MoReS4 [Cm] by LDA (VWN) → theoretical electronic band gap 0.00 eV